Calculated properties

When C15 HfZn2 is calculated with r2SCAN, the average frequency weighted by the Hf partial VDOS is 106 1/cm and the average frequency weighted by the Zn partial VDOS is 157 1/cm.